{"formula": "(0001) surface of α-Al2O3, hydroxylated with 15.3 bridging OH per nm²", "case": "reaction O-Zr(NMe2)3* + H2O → O-Zr(NMe2)2(OH)* + HNMe2 (co-reactant's ligand exchange; following O-H* + Zr(NMe2)4 → O-Zr(NMe2)3* + HNMe2; the grafted Zr is bonded to one O and two OH of the surface), simulation cell of area 1.37 nm²", "xc": "HSE06-D3(BJ)//r2SCAN+rVV10", "remark": "not checked against measurements", "initial-state adsorption energy ΔE_ads (negative if energetically favourable) [eV]": -0.68, "E(separated products) − E(separated reactants) [eV]": -0.44, "ΔE_rxn (separated reactants → separated products, best site found) [eV]": -0.77, "pre-desorption reaction energy E_rxn (vs. separated reactants) [eV]": -0.65, "desorption energy of the gas-phase product [eV]": 0.21}